YAlI4 (C2/m), on the lattice of YGaI4 by r2SCAN+rVV10 → ⟨dNN⟩ 3.039 Å, Al-site bond length averaged over the 6 nearest neighbours 3.210 Å
ordered Ta1.5Nb2.5Pt (Amm2), [010]–[100] shear strain: +2.4% by DFT (r2SCAN) → ⟨dNN⟩ 2.763 Å, minimum first-shell distance around Pt 2.737 Å, maximum first-shell Pt–neighbour separation r_max 3.055 Å
ordered SnS0.25Se0.5Te0.25 (Cmmm), same cell size and shape as Pb4SSe2Te by DFT (r2SCAN) → ⟨dNN⟩ 3.056 Å, Sn-site bond length averaged over the 6 nearest neighbours 3.109 Å
AgVO3 (R-3c), same cell size and shape as AgTaO3 by DFT (PBEsol) → ⟨dNN⟩ 2.083 Å, V-site bond length averaged over the 6 nearest neighbours 1.965 Å
TlAlPAs (P3m1), same cell size and shape as InAlPAs by DFT (r2SCAN) → ⟨dNN⟩ 2.446 Å, Tl-site bond length averaged over the 4 nearest neighbours 2.585 Å
Sr2Cu3Ge (R-3m), same cell size and shape as Sr2Pd3Ge by DFT (PBEsol) → ⟨dNN⟩ 2.805 Å, Cu-site bond length averaged over the 12 nearest neighbours 2.997 Å
PdC2 (Pa-3), on the lattice of PdN2 by DFT (r2SCAN) → ⟨dNN⟩ 1.619 Å, mean distance between the C site and its first-shell neighbors 1.328 Å
Pt5Au (P4/mmm), +2.4% biaxial (001) strain at constant perpendicular cell length by DFT (r2SCAN) → ⟨dNN⟩ 2.815 Å, minimum first-shell distance around Pt 2.802 Å, maximum first-shell Pt–neighbour separation r_max 2.933 Å